Calculations on the point defect Ta(i) in zinc-blende GaAs (charge +2, spin 3/2, about Td symmetry, nucleus: As with 4 Ga at 2.48 to 2.54 Å and 1 Ta at 2.84 Å, 2.84 Å from the atom with the most spin, mean of 6 alike) with DD-PBE0 on HSE06 geometries yield a CQ(⁷⁵As) of -27.4 MHz and a N↑ − N↓ in the atom's Voronoi cell of 0.112 electrons.